Calculated properties

cubic TiMg6O8 [Fm-3m] was studied in HSE06, where its theoretical largest energy gap near the Fermi level equals 5.457 eV and its theoretical E_LUMO − E_HOMO equals 5.457 eV.